TaB [Fm-3m]; DFT (LDA); density of states within about 0.2 eV of the Fermi level: 0.187 states/eV per atom; mean Fermi velocity: 6.219 10⁵ m/s